1. metallic silver (Ag) (Fm-3m, cubic), free-standing [110] nanowire (d = 1.32 nm), 23 atoms per repeat: r²SCAN broken-bond fraction of the ideal bulk-truncated structure (bulk bonds ≤ 3.48 Å) 20 %, undercoordinated atom fraction (as cut, before relaxation) 61 %